Mg3VO4 [Pm-3m]
functional: r2SCAN+U
magnetization M: 0.00 μB per atom

KTlZnSiTe4 [I222], (110) surface
functional: r²SCAN
surface formation energy: 0.17 J m-2

MoN2 (molybdenum dinitride) [P-6m2]
functional: r²SCAN
magnetization M: 0.00 μB per atom

NbTe5 [Cmcm]
functional: vdW-DF-cx
magnetization M: 0.00 μB per atom